Sr2MgGe2O7 (space group C2/c) was studied in r²SCAN, where its heat of formation equals -2.5 eV per atom.

Within HSE, AgF4KZn (space group I4mm) is found to have a heat of formation of -2.2 eV per atom.

Within HSE, O4ScYZn (space group R3m) is found to have a heat of formation of -3.0 eV per atom.

InP2RbZn (space group C2/m) was studied in r²SCAN, where its heat of formation equals -0.5 eV per atom.

Within r2SCAN+rVV10, copper hydroxyfluoride (space group P21/c) is found to have a heat of formation of -1.3 eV per atom.

Within GGA-PBE, TiSnO3 (space group R-3) is found to have a heat of formation of -2.3 eV per atom.

NiS4 (space group P2/m) was studied in HSE06+D3, where its heat of formation equals -0.2 eV per atom.

TiFeSb (space group F-43m) (no spin) was studied in r2SCAN+rVV10, where its heat of formation equals -0.2 eV per atom.

Within r²SCAN, HMnNdSi (space group P4/nmm) is found to have a heat of formation of -0.7 eV per atom.

Within r²SCAN, Hf3NiRh2As3 (space group P3m1) is found to have a heat of formation of -0.9 eV per atom.

Within HSEsol, CsAg3S2 (space group P-3m1) is found to have a heat of formation of -0.5 eV per atom.

Within r²SCAN, NaY(CO3)2 (space group P222) is found to have a heat of formation of -2.2 eV per atom.

AuI2Rb (space group Pa-3) was studied in r2SCAN+rVV10, where its heat of formation equals -0.8 eV per atom.

Within r²SCAN, MnTa (space group Pm-3m) is found to have a heat of formation of -0.1 eV per atom.

Within r²SCAN, PtCd4 (space group I4/m) is found to have a heat of formation of -0.2 eV per atom.

Within r²SCAN, Chevrel-phase Mo6Se8Sm is found to have a heat of formation of -0.9 eV per atom.

Within GGA-PBE, AuBiLa (space group P63/mmc) (non-spin-polarized) is found to have a heat of formation of -0.8 eV per atom.

AsLu2S2Tl (space group P-3m1) was studied in rev-vdW-DF2, where its heat of formation equals -1.5 eV per atom.

Pb4S3I2 (space group R-3m) was studied in vdW-DF-cx, where its heat of formation equals -0.6 eV per atom.

Pt2ThY (space group Amm2) was studied in r²SCAN, where its heat of formation equals -1.4 eV per atom.

As2CrSr (space group P21/m) was studied in GGA-PBE, where its heat of formation equals -0.6 eV per atom.

AgAl3S5 (space group P3m1) was studied in r2SCANh, where its heat of formation equals -1.0 eV per atom.

Within HSE, BiKTe2 (space group R-3m) is found to have a heat of formation of -0.7 eV per atom.

AgCdCl6La (space group P-3) was studied in r2SCAN+rVV10, where its heat of formation equals -1.8 eV per atom.

Within r2SCANh, orthorhombic zinc germanium nitride is found to have a heat of formation of -0.4 eV per atom.

Within r2SCANh, AcBiO6Ra2 (space group I4/m) is found to have a heat of formation of -2.5 eV per atom.

HgHfF6 (space group R-3) was studied in r2SCAN+U, where its heat of formation equals -3.1 eV per atom.

Within r2SCAN+U, LuO6Sr2U (space group P21/c) is found to have a heat of formation of -3.6 eV per atom.

F6Mn2Na (space group Fdd2) was studied in r2SCAN+U, where its heat of formation equals -2.8 eV per atom.

Within GGA-PBE, manganese gallium selenide (space group I-4) is found to have a heat of formation of -0.6 eV per atom.

Co7Fe16Y6 (space group Fm-3m) was studied in r²SCAN, where its heat of formation equals -0.1 eV per atom.

Ba2CdO2S (space group R3m) was studied in r2SCAN+rVV10, where its heat of formation equals -2.2 eV per atom.